Simulation summary

When a GeLiPdSc(110) slab (space group F-43m, #216) (6.6 Å film) is calculated with r2SCAN meta-GGA, the work function is 2.9 eV.
When a neutral rubidium vacancy (V_Rb) (next to 6 S) in Fe2Rb4S5 (space group P-1, #2) (44-atom cell) is calculated with r2SCAN meta-GGA (remark: not the ground state; doubtful: the cell isn't fully relaxed), the density of states within about 0.4 eV of the Fermi energy is 0.350 states/eV per atom, the DOS spin polarization near E_F is 55.83 %, the cell spin magnetic moment is 33 μB and the largest local spin magnetic moment μ_spin is 3.569 μB.
We ran r2SCAN meta-GGA on Pt3Sb2 (space group Ibam, #72) and found that its calculated bandgap is 0.0 eV.
We ran MACE-MPA-0 (machine-learned potential) on chlorine incorporated on the tellurium sublattice (Cl_Te) (site 5 of 6) in HfMo3Se2Te6 (space group P3m1, #156) (1 in 24) (remark: doubtful: it includes the strain energy of another functional's geometry) and found that its substitution energy is 0.0 eV.